Simulation summary

[r2SCAN] Ti8Pt8Si7Sb in F-43m: net magnetic moment μ = 0.00 μB/atom
[r2SCAN] BaGdB3C3F in Cmce (remark: the magnetic order is undecided): net magnetic moment μ = 0.00 μB/atom
[r2SCAN] CeMn7Pt24 in Pm-3m: net magnetic moment μ = 1.02 μB/atom
[r2SCAN] MnFe4Hg in Cmcm (remark: the magnetic order is undecided): net magnetic moment μ = 2.42 μB/atom